indium zinc oxide (amorphous, 1 In per 5 Zn), O atom (bonded to 1 In and 4 Zn; 2.50 Å from the defect) at an O vacancy holding one H (charge -1; as H on metal; the missing O was bonded to 4 Zn; nearest metals Zn at 1.7 Å, Zn at 1.8 Å, Zn at 1.9 Å, Zn at 2.1 Å and Zn at 3.2 Å) by r2SCAN meta-GGA (remark: not checked against measurements; a learned potential made the glass; it may ionize in a larger cell; metals trap two of the electrons, and in HSE06 such forms are almost never as stable as charge +1; without the cell's charged background, about 0.2 eV higher per unit of positive charge; with the core hole its sign may differ) → initial-state contribution to the O 1s binding energy shift from the average over O atoms in the defect-free film -0.15 eV, O 1s binding energy shift without final-state effects, relative to the same atom in the absence of the defect 0.08 eV
c-[C(CHCHO)CHCHCHCH]* + O* → c-[C(CHCO)CHCHCHCH]* + OH* on Rh(100) by rev-vdW-DF2 (remark: this method missed its lab check) → activation energy relative to the separately adsorbed reactants 1.07 eV
gaseous SnCl(OH)2, name: chlorodihydroxotin by binary-encounter-Bethe (BEB) theory on G0W0 levels//ωB97X-D3(BJ) (remark: not checked against measurements) → rate coefficient for ionization by electron impact (Maxwell–Boltzmann distribution, k_BT_e = 2 eV) 2.3e-16 m³/s, rate coefficient for ionization by electron impact (Maxwell–Boltzmann distribution, k_BT_e = 3 eV) 2e-15 m³/s, rate coefficient for ionization by electron impact (Maxwell–Boltzmann distribution, k_BT_e = 5 eV) 1.4e-14 m³/s, rate coefficient for ionization by electron impact (Maxwell–Boltzmann distribution, k_BT_e = 10 eV) 7.5e-14 m³/s
ordered Hf0.5Zr0.5O2 (Pc, #7), La_Hf, total magnetization (μB): 2 for q = +1, 1 for q = 0 by r2SCAN meta-GGA (remark: the same atoms are lower as another defect; such values missed their lab check) → energy of the effective phonon mode at charge +1, 1D configuration coordinate for the +1/0 transition 23 meV, E_rel (q = 0, from the q = +1 geometry) 0.88 eV, Huang–Rhys S of the final charge state 0 after a vertical transition at the geometry of charge state +1 24, energy of the effective phonon mode at charge 0, 1D configuration coordinate for the +1/0 transition 29 meV, emission FWHM at 0 K for electron capture in charge state +1 0.41 eV
amorphous Ta3N5, reaction Ta-N + HBr → Ta-Br + H-N of one molecule with one Ta-N bond, at one 2.04 Å bond picked as typical, with the attacked Ta bonded to 5 N, and the leaving N to 4 Ta at angles of 97°, 98° and 140° to the bond by PBE0-D3(BJ) on r2SCAN+rVV10 geometries (remark: the same calculation in r2SCAN+rVV10 missed its lab check on reaction energies; a learned potential made the glass; other bonds change too; the search is unsure in glasses with a metal; the molecule splits at another bond first; the attacked bond doesn't fully break) → E(product) − E(empty glass) − E(free molecule) 1.73 eV
3C-SiC (F-43m), Cu on Si's site, net spin 2 μB at charge -1 and 1 μB at charge -2 by r2SCAN meta-GGA (remark: the spin is unsure; from an extrapolated curve; such barriers missed their lab check, and real ones can be far lower) → classical hole trapping barrier from configuration-coordinate potential energy curves, defect charge -2 before capture 2.29 eV
pristine Au(111), ordered monolayer of the carboxylic acid C12H24O2 (R-COOH → RCOO* + ½ H2, R = undecyl), areal density 5.49 nm⁻², 2-molecule supercell by rev-vdW-DF2 (remark: without the herringbone reconstruction) → number of gauche defects in the chains 0 per cell, number of adsorbate–surface bonds averaged over the molecules 2 per molecule, average O–Au bond length (molecule–surface) 2.23 angstrom
hafnium monocarbide (Fm-3m, #225), vacancy-mediated rhenium diffusion, Hf-site substitutional–vacancy pair, vacancy also on the Hf site by r2SCAN meta-GGA (remark: this method missed its lab check; a lower path may be missing) → diffusion activation energy at constant vacancy concentration 4.32 eV